According to r2SCAN, Pd₅PtSn₈ (P2/m) (remark: doubtful: it includes the strain energy of another functional's geometry) has a mixing energy relative to Pt₃Sn₄ and Pd₃Sn₄ in the R3̄m structure of 0.885 meV per atom.